Calculated properties

| Crystal | Symmetry | Theory | Remark | Mixing energy relative to CaIrAu and CaIrRu in the Imma structure [meV/atom] |
|---|---|---|---|---|
| Ca4Ir4Ru3Au | No. 10 | PET-OMat-S (machine-learned potential) | doubtful: the cell and its end members may not have kept one structure | -8.931 |